At the r²SCAN ΔSCF on r²SCAN+rVV10 geometries level, a P atom (in a molecule with no bond to the surface; bonded to 3 C) of intact adsorbed PEt3 on (101) surface of α-cristobalite SiO₂ with a single-silanol density of 4.9 nm⁻² (surface coverage 0.61 nm⁻²) (remark: not checked against measurements) shows a core-level P 2p3/2 binding-energy shift (relative to P bonded to 3 C in gaseous PEt3) of 0.27 eV, an initial-state part of the P 2p3/2 shift (relative to P bonded to 3 C in gaseous PEt3) of 0.98 eV and a final-state (screening) part of the P 2p3/2 shift (relative to P bonded to 3 C in gaseous PEt3) of -0.71 eV.